{"formula": "Ti2Mn2Ir2GaSi", "sg": "P-4m2, No. 115", "xc": "r2SCAN", "mean Bader basin volume V_Bader of Ti [Å³]": 8.7, "mean Bader basin volume V_Bader of Mn [Å³]": 11.9, "mean Bader basin volume V_Bader of Ir [Å³]": 20.4, "mean Bader basin volume V_Bader of Ga [Å³]": 11.8, "mean Bader basin volume V_Bader of Si [Å³]": 11.7}
{"formula": "LiSr4Si4N8F", "sg": "P4nc, No. 104", "xc": "r2SCAN", "volume [Å^3/atom]": 13.3}
{"formula": "Rb4CdBr6", "sg": "R-3c, No. 167", "xc": "r²SCAN+rVV10", "single-crystal elastic constant C11 [GPa]": 27.4, "single-crystal elastic constant C12 [GPa]": 11.4, "single-crystal elastic constant C13 [GPa]": 10.2, "single-crystal elastic constant C33 [GPa]": 34.0, "single-crystal elastic constant C44 [GPa]": 10.6, "single-crystal elastic constant C14 [GPa]": -0.4}
{"formula": "MoRh", "sg": "P4/mmm, No. 123", "xc": "r2SCAN", "ε″ (interband, 3 eV)": 29, "ε″ (interband, 5 eV)": 11}
{"formula": "NiIrGe2", "sg": "Pmn21, No. 31", "xc": "r2SCAN", "EFG tensor eigenvalue V_zz for Ni [×10²¹ V/m²]": 2.84, "Ni quadrupolar asymmetry parameter η_Q": 0.50, "magnitude of C_Q(Ni) [MHz]": 11.1, "highest-frequency Ni NQR line [MHz]": 5.80}
{"formula": "Ba2AgGaSe5", "sg": "Cmc21", "xc": "r²SCAN+rVV10", "volume [Å^3/atom]": 27.8}
{"formula": "YAuOTe", "sg": "Cmme, No. 67", "xc": "r²SCAN + spin-orbit coupling", "valence-band spin-splitting energy [meV]": 0.00, "linear-in-k valence-band spin-splitting parameter [eV Å]": 0.00, "spin-splitting energy ΔE (CB) [meV]": 0.00, "conduction-band spin-splitting coefficient α [eV Å]": 0.00}
{"formula": "Li3LaU2Se6", "sg": "C2/m", "xc": "r2SCAN", "saturation magnetization [T]": 0.23}
{"formula": "La3Rh7P2", "sg": "Cmmm", "xc": "r2SCAN", "plasma frequency [eV]": 3.21, "square root of the mean-square Fermi velocity [×10⁵ m/s]": 3.97, "ρ_0 × λ [×10⁻¹⁶ Ω m²]": 20.1, "lowest plasma frequency ω_p [eV]": 2.76, "ω_p,max [eV]": 3.83, "ρ × λ (best axis) [×10⁻¹⁶ Ω m²]": 14.4}
{"formula": "CaScMgIn", "sg": "F-43m, No. 216", "xc": "r2SCAN", "ε″ (interband, 3 eV)": 13, "ε″ (interband, 5 eV)": 5.3}
{"formula": "BaAg3Si", "sg": "P4/nmm, No. 129", "xc": "r2SCAN", "average Bader charge of Ba [e]": 1.29, "average Bader charge of Ag [e]": -0.34, "average Bader charge of Si [e]": -0.26}
{"formula": "PdPt8Al2", "sg": "C2/m, No. 12", "xc": "r2SCAN", "ρλ along the worst axis [×10⁻¹⁶ Ω m²]": 18.8}